r2SCAN+rVV10 run on phosphosilicate glass with one P to eight Si (modelled as Si32P4O74), reaction P-O + CH3OH → P-OCH3 + H-O of one molecule with one P-O bond, at one 1.56 Å bond picked as typical, with the attacked P bonded to 4 O, and the leaving O to 1 P and 1 Si at an angle of 124° to the bond (remark: the glass is a bond-switching model) finished: ZPE(pre-reaction complex) − ZPE(free molecule) − ZPE(empty glass) = 0.09 eV